First-principles data

Nb$_{5}$YK$_{2}$O$_{15}$ (No. 65)
functional: r2SCAN meta-GGA
bulk over shear modulus: 1.98
longitudinal sound speed: 7.94 km/s
transverse sound speed: 4.37 km/s
mean sound speed: 4.87 km/s
Debye temperature: 610 K
minimum lattice thermal conductivity: 1.6 W/(m K)

GaSr$_{3}$N$_{3}$ (No. 176)
functional: r2SCAN meta-GGA
bulk over shear modulus: 1.64
longitudinal sound speed: 5.14 km/s
transverse sound speed: 2.98 km/s
mean sound speed: 3.31 km/s
Debye temperature: 368 K
minimum lattice thermal conductivity: 0.86 W/(m K)

Nb3Ir4Zn (P4/mmm)
functional: r2SCAN meta-GGA
remark: metallic, and in good metals electrons carry most of the heat
bulk over shear modulus: 2.60
longitudinal sound speed: 5.08 km/s
transverse sound speed: 2.56 km/s
mean sound speed: 2.87 km/s
Debye temperature: 344 K
minimum lattice thermal conductivity: 0.92 W/(m K)

WV$_{4}$Ti (No. 216)
functional: r2SCAN meta-GGA
remark: metallic, and in good metals electrons carry most of the heat
bulk over shear modulus: 5.92
longitudinal sound speed: 5.43 km/s
transverse sound speed: 2.01 km/s
mean sound speed: 2.29 km/s
Debye temperature: 281 K
minimum lattice thermal conductivity: 0.89 W/(m K)

BSeS (No. 2)
functional: r²SCAN+rVV10
bulk over shear modulus: 1.47
longitudinal sound speed: 3.16 km/s
transverse sound speed: 1.89 km/s
mean sound speed: 2.09 km/s
Debye temperature: 220 K
minimum lattice thermal conductivity: 0.48 W/(m K)

GaIrCoV (No. 216)
functional: r2SCAN meta-GGA
bulk over shear modulus: 2.74
longitudinal sound speed: 5.37 km/s
transverse sound speed: 2.66 km/s
mean sound speed: 2.99 km/s
Debye temperature: 378 K
minimum lattice thermal conductivity: 1.1 W/(m K)

RuTi$_{2}$Zr (No. 71)
functional: r2SCAN meta-GGA
remark: metallic, and in good metals electrons carry most of the heat
bulk over shear modulus: 1.95
longitudinal sound speed: 5.86 km/s
transverse sound speed: 3.23 km/s
mean sound speed: 3.60 km/s
Debye temperature: 415 K
minimum lattice thermal conductivity: 1.0 W/(m K)

C$_{14}$H$_{12}$O$_{8}$S$_{4}$ (No. 2)
functional: r²SCAN+rVV10
bulk over shear modulus: 1.89
longitudinal sound speed: 3.62 km/s
transverse sound speed: 2.02 km/s
mean sound speed: 2.25 km/s
Debye temperature: 302 K
minimum lattice thermal conductivity: 0.87 W/(m K)